Simulation summary

compound & space group & case & method & remark & result & experiment \\
\hline
TaMo$_2$CN$_2$ & Cm & - & r²SCAN & - & ρ$_{calc}$ 10.97 g cm⁻³; mean nearest-neighbour distance 2.183 Å; cell length a 7.618 Å; lattice constant b 2.914 Å; length of lattice vector c 5.766 Å; lattice parameter β (conventional cell) 102.5 deg & - \\
akimotoite (MgSiO$_3$) & R-3 & - & HSE06+BSE & - & real part of the complex refractive index at 589 nm with excitonic effects 1.790 & MgSiO3 (phase not stated): refractive index = 1.65 (at 589 nm) \\
HfS2 & R-3m & at 1 GPa & vdW-DF2 & - & min. optical phonon freq. at Γ (imag. as negative) 123.1 cm^-1 & - \\
Cd$_2$GeO$_4$ & C2/m & - & HSE06 & - & min. optical phonon freq. at Γ (imag. as negative) 75.76 cm^-1 & - \\
Si$_2$Se$_3$ & R-3m & - & SCAN & - & calculated energy gap 0.00 eV & - \\
SnCd$_3$SSe$_3$ & R3m & - & HSE06 & - & average DOS within approximately ±0.2 eV of the Fermi level 0.077 states/eV per atom & - \\
MgHg$_2$S$_3$ & Immm & - & GGA-PBEsol & - & average DOS within approximately ±0.2 eV of the Fermi level 0.280 states/eV per atom; Hill shear modulus 22.58 GPa; modulus of elasticity (Hill average) 61.85 GPa; isotropic Poisson ratio (VRH) 0.370; longitudinal sound speed in the polycrystalline material 3.856 km/s; shear sound speed (polycrystalline) 1.753 km/s & - \\
K$_4$Be$_4$AsP$_3$ & Imm2 & - & SOGGA11 & - & min. optical phonon freq. at Γ (imag. as negative) 67.14 cm^-1 & - \\
CrB-type NiB & - & - & HSE06 & doubtful: it includes the strain energy of another functional's geometry & heat of formation -0.24 eV per atom & formation enthalpy = -46.4 kJ/mol (orthorhombic, 298 K) \\
Mg$_2$SiGeSb$_4$ & I-4 & - & AM05 & - & min. optical phonon freq. at Γ (imag. as negative) 43.38 cm^-1 & - \\
Zr$_3$PdPt$_2$Zn$_3$In$_3$ & Imm2 & under 5 GPa pressure & vdW-DF2 & - & average DOS within approximately ±0.4 eV of the Fermi level 0.415 states/eV per atom & - \\
Mg2Zn3S4Te & R3m & - & r2SCAN+D4 & - & directionally averaged hole effective mass (harmonic mean) 0.422 m0 & - \\